r²SCAN gives fcc Cu Σ9 (114)[1-10] symmetrical tilt grain boundary with P impurity (one solute atom per 1.08 nm²) (remark: not checked against measurements; the fracture surfaces are metastable) an energy change on moving the solute from a substitutional site in bulk Cu to the free-surface site where cleavage leaves it of -0.98 eV.
HSE06 predicts that H_i close to the Si(001)–Al2O3 boundary (0.8 Å into the Si from interface 1, the upper (001) face of Si against Al2O3, bonded to 1 O at charge +1, bonded to 1 Si at charge -1) (remark: one site in one model; one charge is only metastable; its depth differs with its charge; this method missed its lab check; includes rebonding) has a vertical trap level ET − EV(Si) for charge 0 → +1 of 0.73 eV, a Franck-Condon shift in the final state of the 0 → +1 charge transition of 1.03 eV and a mass-weighted distortion ΔQ (+1/0) of 10.3 amu^½ Å.
ωB97M-V/C-PCM//B3LYP-D4 gives the reaction of H3O⁺(aq) with the SiCN model cluster SiF3-NHSi(CH3)3 that hydrolyzes the Si–N bond (3 further explicit waters, etchant at 1 mol/L, an alternative to the lowest path found, associative path) (remark: this method missed its lab check; probably too high, as the hydronium must stay beside the bond; ωB97M-V's Si-N barriers are far below those from measured etch rates) a ΔG‡(25 °C, largest rise from reactants or any earlier minimum) of 59.3 kJ mol⁻¹.
r2SCAN+rVV10 gives P21/c ZrO2 with 9.38% of the cations replaced by La and 9.38% by V (stress-free, one quasi-random Zr26La3V3O64 cell) a CN_eff(La) of 6.4, a mean bond distance of La to its bonded neighbours of 2.358 Å, a CN_eff(Zr) of 6.3, a mean bond distance of Zr to its bonded neighbours of 2.134 Å, a CN_eff(V) of 4.3 and a mean bond distance of V to its bonded neighbours of 1.805 Å.